Rb2LaNpS4 (No. 10) | r2SCAN+rVV10 | electron density of states mass 1.2 m_e | effective density of conduction states at 300 K 3.3e+19 per cm³ | distance to the next conduction band of its spin 0.02 eV | hole mass 3.3 m_e | hole density of states mass 3.3 m_e | effective density of valence states at 300 K 1.5e+20 per cm³
chlorobenzoic acid (C7H5O2Cl) (No. 4) | r2SCAN+rVV10 | electrons per atom (filled shells, C 2p) 2.7 | band centre from the valence band top (filled shells, C 2p) -5.17 eV | electrons per atom (filled shells, H 1s) 0.6 | band centre from the valence band top (filled shells, H 1s) -6.33 eV | electrons per atom (filled shells, O 2p) 4.6 | band centre from the valence band top (filled shells, O 2p) -4.26 eV
KHfCl14 (No. 1) | r2SCAN+rVV10 | magnetisation 0.025 T
Cu6Zn2Ga (No. 12) | r2SCAN meta-GGA | colour CIELAB (L*) 84 | colour CIELAB (a*) 9 | colour CIELAB (b*) 7 | colour CIELAB (C*) 11
Mg7Ag2Zn2 (Imm2) | r2SCAN meta-GGA | interband ε2 (3 eV) 4.2 | interband ε2 (5 eV) 1.1
C13H10N4O (P-1) | r2SCAN+rVV10 | volume 9.2 Å³/atom
ZrAgB (No. 63) | r2SCAN meta-GGA | states at the Fermi level per eV per atom of its element (Zr 4d) 0.59 | states at the Fermi level per eV per atom of its element (Ag 4d) 0.042 | states at the Fermi level per eV per atom of its element (B 2p) 0.081
Ba4SrSn5O15 (No. 123) | r2SCAN meta-GGA | electron density of states mass 0.21 m_e | effective density of conduction states at 300 K 2.3e+18 per cm³ | distance to the next conduction band 0.89 eV | hole mass 2.6 m_e | hole density of states mass 3.4 m_e | effective density of valence states at 300 K 1.6e+20 per cm³
C13H14BN3O (P1) | r2SCAN+rVV10 | electron mass (at 20° from [10−1]) 1.6 m_e | electron mass (at 12° from b) 4.7 m_e | electron mass (at 9° from [1−11]) 10 m_e
Al2CrS4 (No. 2) | r2SCAN + SOC | magnetic anisotropy constant 0.41 MJ/m³ | magnetic anisotropy energy 0.32 meV per magnetic atom
SrPd2As2 (No. 123) | r2SCAN meta-GGA | electrons per atom (filled shells, Pd 4d) 9.3 | band centre from the Fermi level (filled shells, Pd 4d) -2.96 eV | electrons per atom (filled shells, As 4s) 1.7 | band centre from the Fermi level (filled shells, As 4s) -11.40 eV | electrons per atom (filled shells, As 4p) 3.8 | band centre from the Fermi level (filled shells, As 4p) -3.73 eV
MgCrNi6 (No. 123) | r2SCAN meta-GGA | magnetisation 0.066 T | spin polarisation at Fermi level 90 %